Simulation summary

formula & symmetry & theory & In–neighbour distance averaged over the 7 closest atoms [Å] \\
\hline
KTlInF$_7$ & Amm2, no. 38 & HSE06 & 2.147 \\